Computed values

BaFePoO6 [C2] was studied in r²SCAN+U, where its formation energy equals -1.57 eV per atom. Within r²SCAN+rVV10, NbIBrCl2 [Immm, #71] is found to have a formation energy of -1.23 eV per atom. Within DFT-r2SCAN, Rb3KTe2O6 [P-3m1, #164] is found to have a formation energy of -1.62 eV per atom. Within DFT-r2SCAN, Be2ZnH6 [Ibam] is found to have a formation energy of -0.03 eV per atom. Al3TaTi4 [P4/mmm, #123] was studied in DFT-r2SCAN, where its formation energy equals -0.34 eV per atom. Within DFT-r2SCAN, MnAcOTe2 [C2/m, #12] is found to have a formation energy of -1.84 eV per atom. Within r²SCAN+U, CeB2O4Br [P-1, #2] is found to have a formation energy of -2.93 eV per atom. Within DFT-r2SCAN, Cu2RuTa [I4/mmm, #139] is found to have a formation energy of -0.11 eV per atom. Pt3RhNb [Cmcm, #63] was studied in DFT-r2SCAN, where its formation energy equals -0.59 eV per atom. Within r²SCAN+rVV10, Rb3KAg2As2 [Pm] is found to have a formation energy of -0.47 eV per atom. Within DFT-r2SCAN, IrNi3Sb8 [P2/m, #10] is found to have a formation energy of -0.24 eV per atom. Co2AgRb3Cl8 [P-3m1, #164] was studied in r²SCAN+U+rVV10, where its formation energy equals -1.50 eV per atom. Mo8V2Ta [C2/m, #12] was studied in DFT-r2SCAN, where its formation energy equals -0.10 eV per atom. Within DFT-r2SCAN, AuLa3Ge3 [Imm2, #44] is found to have a formation energy of -0.91 eV per atom. InAgCsF6 [Imma, #74] was studied in DFT-r2SCAN, where its formation energy equals -2.38 eV per atom. Within DFT-r2SCAN, Zn3DyP3 [P63/mmc, #194] is found to have a formation energy of -0.75 eV per atom. Sr4PbSe5 [I4/m] was studied in r²SCAN+rVV10, where its formation energy equals -2.04 eV per atom. Within DFT-r2SCAN, Zn6Ba2Si3 [P-62m, #189] is found to have a formation energy of -0.29 eV per atom. CsRbIrF6 [P312] was studied in DFT-r2SCAN, where its formation energy equals -2.37 eV per atom. Mo3B [Cmcm, #63] was studied in DFT-r2SCAN, where its formation energy equals -0.18 eV per atom. TlGaSi3O8 [P-1] was studied in DFT-r2SCAN, where its formation energy equals -2.62 eV per atom. molybdenum tris(metaphosphate) [Cc, #9] was studied in r²SCAN+U, where its formation energy equals -2.37 eV per atom. Within r²SCAN+U, NbPuO6 [R-3, #148] is found to have a formation energy of -2.42 eV per atom. CsAuThSe3 [Cmcm] was studied in r²SCAN+rVV10, where its formation energy equals -1.50 eV per atom. Within DFT-r2SCAN, Y2ZrIr2 [Immm] is found to have a formation energy of -0.82 eV per atom. Within r²SCAN+U+rVV10, W2OF8 [P1, #1] is found to have a formation energy of -2.64 eV per atom. Within r²SCAN+rVV10, TbPbCsCl6 [P312, #149] is found to have a formation energy of -2.20 eV per atom. Within DFT-r2SCAN, Tl5Mg4Rb [P4/mmm, #123] is found to have a formation energy of -0.07 eV per atom. Pd2V3Ti3 [Pmm2, #25] was studied in DFT-r2SCAN, where its formation energy equals -0.26 eV per atom. PdMg5 [Cmmm, #65] was studied in DFT-r2SCAN, where its formation energy equals -0.23 eV per atom. C12H10Cu3N36O2 [P-1, #2] was studied in r²SCAN+rVV10, where its formation energy equals 0.04 eV per atom. Within DFT-r2SCAN, MgHf2Zn2 [P4/mbm] is found to have a formation energy of -0.14 eV per atom.